First-principles data

At the PBEsol on HSE06 geometries level, Ga on N's site in wurtzite GaN (P63mc) (charge +2, spin 1, about C3v symmetry, nucleus: N with 4 Ga at 1.92 to 1.95 Å, 6.41 Å from the atom with the most spin, mean of 6 alike) shows an isotropic hyperfine parameter A_iso of ¹⁴N of 0.99 MHz, a ¹⁴N anisotropic hyperfine constant b (A∥ = a + 2b) of 0.28 MHz and a spin density integrated over the atom's Voronoi cell of 0.011 electrons.
At the HSE level, a Ge dangling bond backed by two Ge atoms and one Si atom near the interface of SiO2 on Si0.25Ge0.75(001) at its own lattice constant (depth in Si0.25Ge0.75 = 0.5 Å, relative to interface 2) (remark: one site in one model; this method failed its lab check on Si and SiC) shows an Et − Ev (0/-1), Si0.25Ge0.75 of 0.01 eV.
At the GGA-PBEsol level, O on N's site in a stack of amorphous ZrO2 between TiN(001) electrodes (4.2 Å deep in the electrode from interface 1, site with 6 Ti nearest neighbours, areal density 8.6×10¹³ cm⁻²) (remark: one site in one model) shows an atoms-in-molecules (AIM) net charge on the oxygen atom of -1.40 e.
At the RPBE level, the P_W defect in W (tungsten) (Im-3m, No. 229) (remark: not checked against measurements) shows a defect formation energy relative to the lowest-energy P site of 0.00 eV.